RPBE//rev-vdW-DF2 predicts that MoO2(acac)2 adsorbed on Mo(110) precovered with 4.6 O per nm² (1.75 nm² cell, acac: acetylacetonate) (remark: the same calculation in rev-vdW-DF2 missed its lab check on clean surfaces; an adsorbed state may be short-lived) has a shift in adsorption energy vs. the clean surface (positive if weaker) of 0.73 eV.